First-principles data

LAK + Boltzmann transport with a constant mean free path gives CaNiIn4 (Cmcm) (at the r2SCAN equilibrium geometry, lattice constants ordered a < c < b) (remark: the same calculation in r2SCAN missed its lab check) an ordinary R_H (B ∥ a, B → 0, 295 K) of 1.16 ×10⁻¹⁰ m³/C, a normal Hall coefficient at 295 K (low field along b, negative for n-type conduction) of 0.486 ×10⁻¹⁰ m³/C, an ordinary Hall coefficient R_0 in the low-field limit (T = 295 K, H ∥ c, negative for electrons) of 4.22 ×10⁻¹⁰ m³/C and an ordinary R_H at 295 K (low-field limit, directional average, negative if electron-like) of 1.95 ×10⁻¹⁰ m³/C.
HSE06 + Boltzmann transport with a constant mean free path gives Ta5Ge3 (I4/mcm) (after r2SCAN structural relaxation) (remark: the same calculation in r2SCAN missed its lab check; the mean Hall coefficient's sign depends on the scattering that is assumed) an ordinary R_H (B ∥ a, B → 0, 295 K) of 3.77 ×10⁻¹⁰ m³/C, an ordinary Hall coefficient R_0 in the low-field limit (T = 295 K, H ∥ c, negative for electrons) of 36.5 ×10⁻¹⁰ m³/C and an ordinary R_H at 295 K (low-field limit, directional average, negative if electron-like) of 14.7 ×10⁻¹⁰ m³/C.